We ran revPBE on rocksalt scandium bismuthide and found that its mean atomic volume is 28.0 Å3/atom.